First-principles data

Formula	Symmetry	Functional	Remark	CBM effective mass [mₑ]
BaSnPbO3	Cc	DFT-r2SCAN	doubtful	0.70
Cd6SeTe5	R3, No. 146	vdW-DF3-opt2	-	0.05
ScInN2	R-3m	mBJ	-	0.86
Sb2OSTe	C2/m, No. 12	HSE06+D3(BJ)	-	0.27
Li2CaI4	Cmmm	DFT-PBEsol	-	0.65
indium aluminum bismuth arsenide (InAl3BiAs3)	Pm, No. 6	DFT-HSE06	-	0.09
LiBiW2O8	I-4	DFT-PBEsol	-	1.29
SnC2N2Te2	P-1, No. 2	r²SCAN+rVV10	doubtful	1.04
cesium thallium fluoride (Cs4TlF5)	I4, No. 79	DFT-PBEsol	doubtful: two programs disagree under PBEsol	1.68
Na4H4TeSSe2	Cm, No. 8	DFT-r2SCAN	-	0.33
SrGaInS4	P4/nbm	r²SCAN+D3(BJ)-ATM+SOC	-	0.42
Cu2MgSiO4	C2/m	DFT-HSE06	-	0.53
intermetallic NaSrBi	F-43m, No. 216	TM	-	0.13
Hf2Sn2PtS10	P-3m1	DFT-HSE06	-	0.59
sodium cadmium gallium selenide (NaCd2GaSe4)	I-4, No. 82	DFT-r2SCAN	-	0.15
Na2Li2Cl3Br	P4/mmm, No. 123	DFT-PBEsol	-	0.39
AsVO4	I4_1/amd, No. 141	DFT-PBEsol	-	0.76
Y2ScInN4	Pmmm	AK13	-	0.29
Y4Se3O4	Amm2, No. 38	DFT-r2SCAN	-	0.16
Mg2CdZnO4	Amm2	r²SCAN+rVV10	-	0.27
CsRbN3I	P42_12, No. 90	r²SCAN+D3(BJ)	-	0.72
Hf2TiS4Se2	Cm, No. 8	r²SCAN+D3(BJ)	doubtful	0.68
barium lead tantalum oxide (Ba3PbTa2O9)	P-3m1, No. 164	OFR2	-	1.42
LiCaP	P-6m2	mTASK	-	0.70
BaCa2S3	Immm	DFT-PBEsol	-	0.47
cesium silver bromide (CsAgBr2)	R-3m, No. 166	DFT-r2SCAN	-	0.32
hafnium titanium platinum antimonide (HfTi2Pt4Sb4)	I-42m, No. 121	DFT-PBEsol	-	0.80
Rb2CaThTe4	P2/m	r²SCAN+rVV10	-	0.66
Zn4TeS3	P6_3mc, No. 186	DFT-r2SCAN	-	0.19
BiTeF	P63mc	PBEsol+SOC	-	0.28
CaLaAsTe	R3m, No. 160	DFT-r2SCAN	-	0.37
lithium yttrium bismuth telluride (Li2YBiTe4)	P2/m, No. 10	mBJ	doubtful	0.30